First-principles data

1. Zn2Cd3HgS4Se2 (space group P1): PBEsol+D3(BJ) (remark: doubtful: it includes the strain energy of another functional's geometry) energy of mixing from Cd3Hg3S4Se2 and Zn3Cd3S4Se2 in the P1 structure -4.098 meV/atom